Simulation summary

| Compound | Case | Functional | Remark | Quadrupole coupling C_Q of ¹⁷O [MHz] |
|---|---|---|---|---|
| a-InGaZnO4 at a low density of 5.53 g/cm³ | O atom (bonded to 3 In; to 3 In and 1 Zn without the defect; 3.80 Å from the defect) at an O vacancy holding one H (charge -1; as H on metal; the missing O was bonded to 1 In and 2 Zn; nearest metals Zn at 1.2 Å, In at 1.9 Å, Zn at 2.1 Å, Ga at 3.1 Å and Zn at 3.7 Å) | HSE06 on r2SCAN geometries | such values missed their lab check; a learned potential made the glass; metals trap two of the electrons, and in HSE06 such forms are almost never as stable as charge +1; includes a lasting rearrangement of the glass | 5.63 |